At the HSE06 on r2SCAN geometries level, an O atom (bonded to 1 In and 2 Ga; 1.81 Å from the defect) at interstitial H (charge -1; as a hydroxyl; nearest metals Ga at 2.3 Å, Zn at 2.6 Å, Ga at 2.7 Å, Ga at 3.0 Å and In at 3.6 Å) in a-InGaZnO₄ (low density, 5.24 g/cc) (remark: such values missed their lab check; a learned potential made the glass; metals trap two of the electrons, and in HSE06 such forms are almost never as stable as charge +1; the sign means little, as η is near 1) shows an oxygen-17 quadrupolar coupling C_Q of 4.28 MHz.